Simulation summary

With DFT-PBEsol, we obtain for Ca2Zn2AsS2Cl in Imm2 a lowest zone-centre optic mode frequency (negative when imaginary) of -136.1 1/cm.